## MoSi₂ on top of Si(100), with Te segregation
r2SCAN with HSE06 band edges results
remark: this method failed its lab check
n-type barrier height: 0.53 eV
p-type barrier height: 0.59 eV

## P213 CoSi(110) on F-43m GaP(110)
r2SCAN+rVV10 results
remark: this method failed a lab check: work of separation
work of separation W_sep: 1.50 J/m²

## trigonal PtS₂(0001) on top of monoclinic SrBiO₃(011)
r2SCAN+rVV10 results
work of separation W_sep: 0.33 J/m²
minimum interfacial distance: 3.10 angstrom
interface dipole: 1.21 eV

## crystalline Ru₃Re/a-Al₂O₃ interface
r2SCAN with HSE06 band edges results
remark: a learned potential made the glass; doubtful
p-type barrier height: 3.794 eV